| formula | symmetry | case | method | E_vac (most electronegative element) [eV] | change in total supercell magnetisation on introducing a vacancy [μB] |
|---|---|---|---|---|---|
| Mn3NTi3 | Fd-3m, no. 227 | neutral missing N atom | r2SCAN meta-GGA | 3.95 | -1.32 |